Computed values

Calculations on the (110) surface of ZrRuIn (space group Cmcm) (8.1 Å film) with DFT-HSE06 (remark: doubtful: it includes the strain energy of another functional's geometry) yield a surface energy γ of 1.8 J/m^2.